DFT-r2SCAN predicts that AgInO(SO<sub>4</sub>) in C2/c has a mean Bader charge on silver atoms of 0.74 e, a mean Bader charge on indium atoms of 2.04 e, a mean Bader charge on sulfur atoms of 4.06 e and a mean Bader charge on oxygen atoms of -1.37 e.
DFT-r2SCAN predicts that SrTi(AsO<sub>4</sub>)<sub>2</sub> in P-3 has a mean Bader charge on strontium atoms of 1.71 e, a mean Bader charge on titanium atoms of 2.44 e, a mean Bader charge on arsenic atoms of 2.85 e and a mean Bader charge on oxygen atoms of -1.23 e.